DFT results

crystal, space group, system, functional, mean radial displacement of the defect's first coordination shell (positive outward) [angstrom], largest displacement of a host atom [angstrom]
gallium aluminum nitride Ga₅AlN₆, "Cm, No. 8", "neutral point defect Al_Ga (site 1 of 5), 36-atom cell", PBEsol, -0.048, 0.051
lithium aluminum disulfide, "P3m1, No. 156", "neutral point defect V_Al, 36-atom cell", PBE, 0.198, 0.464
Nb-W compound NbW, "Cmmm, No. 65", "neutral point defect V_Nb, 32-atom cell", PBE, -0.072, 0.104
Ga3AlP3As, R3m, "neutral P vacancy (site 2 of 3), 32-atom cell", PBEsol, -0.112, 0.311
LiF, Fm-3m, "neutral Li vacancy, 32-atom cell", r2SCAN, 0.087, 0.087
titanium tantalum silicide TiTaSi₄, "Amm2, No. 38", "neutral point defect V_Ti, 30-atom cell", PBEsol, -0.107, 0.182
RbF, P63/mmc, "neutral Rb vacancy, 32-atom cell", PBE, 0.226, 0.249
tantalum tungsten molybdenum sulfide TaWMoS₆, "Cm, No. 8", "neutral point defect W_S (site 5 of 6), 27-atom cell", rev-vdW-DF2, 0.004, 0.154
InAlAsSb, R3m, "neutral Al-on-In antisite, 28-atom cell", PBE, -0.145, 0.150
Sc-Ta-Mo compound ScTaMo₄, "F-43m, No. 216", "neutral point defect V_Ta, 24-atom cell", PBE, 0.010, 0.018
ordered Hf₀.₂₅Ti₀.₇₅Si₂, "C222, No. 21", "neutral point defect Ti_Si (next to 2 Hf, 9 Si and 3 Ti), 36-atom cell", r2SCAN, -0.001, 0.146
Ru-Ir-Cu-Al compound Ru₂IrCuAl₄, "Pmmm, No. 47", "neutral point defect V_Al (next to 4 Cu and 4 Ru), 32-atom cell", PBE, -0.086, 0.146
C15 Zn₂Zr, -, "neutral point defect Zn_Zr, 24-atom cell", PBEsol, 0.002, 0.131
manganese nickel titanium oxide MnNiTi₂O₆, "R3, No. 146", "neutral point defect V_Mn, 40-atom cell", PBE, 0.097, 0.200
Hf3ZrS8, P-3m1, "neutral S vacancy (site 3 of 4), 36-atom cell", rVV10, 0.325, 0.346
Ti4TaNbRu6, I4mm, "neutral Ta-on-Ru antisite (next to 2 Nb and 6 Ti), 24-atom cell", PBE, 0.008, 0.031
ordered Zn₀.₅Cd₀.₅TiO₃, "R3, No. 146", "neutral point defect Zn_Cd, 40-atom cell", r2SCAN, -0.109, 0.154
β-silicon nitride, -, "neutral point defect V_N (site 2 of 2), 28-atom cell", LDA, -0.105, 0.214
Nb-W compound NbW₃, "P4/mmm, No. 123", "neutral point defect Nb_W (next to 8 W), 32-atom cell", PBEsol, 0.017, 0.017
tantalum titanium silicide Ta₃TiSi₈, "C222, No. 21", "neutral point defect V_Ta (10-fold site), 24-atom cell", r2SCAN, -0.067, 0.213
indium gallium aluminum phosphide InGaAlP₃, "P3m1, No. 156", "neutral point defect V_In, 24-atom cell", PBEsol, -0.327, 0.384
niobium tungsten vanadium oxide NbWV₂O₈, "Cmm2, No. 35", "neutral point defect Nb_V (site 2 of 2), 24-atom cell", PBEsol, 0.073, 0.132
platinum indium antimonide Pt₆InSb, "P4/mmm, No. 123", "neutral point defect V_In, 32-atom cell", PBE, -0.080, 0.110
ordered Cd₀.₅Zn₀.₅S₀.₇₅Se₀.₂₅, "P3m1, No. 156", "neutral point defect V_Zn (next to 3 S and 1 Se), 32-atom cell", PBEsol, -0.069, 0.321